Simulation summary

Within DFT-PBE, the yttrium palladium germanide YPd3Ge (space group P4mm, No. 99) (+3% biaxial strain in the (001) plane) is found to have an average volume per atom of 19 Å³/atom. Within DFT (LDA), Mo2SeTe3 (space group P-3m1, No. 164) (P-3m1 order with 5% unlike pairs) is found to have an average volume per atom of 23 Å³/atom.